Simulation summary

amorphous Al₂O₃ with 7.2 F atoms/nm², F atom (in F3Si; bonded to Si; one of 2 alike) of reacted SiF4 (split into F3Si (on Al, F and O) and F (on Al)), at a coverage of 0.90/nm² by PBEsol ΔSCF on r2SCAN+rVV10 geometries (remark: its lab check passed, but had no case like this; one small patch, and a learned potential made the glass; the surface is metastable, as it has a lower form; other products may be lower) => binding energy Eb of the fluorine 1s level with respect to the vacuum level of the surface without adsorbates (calibrated to one measured line) 693.37 eV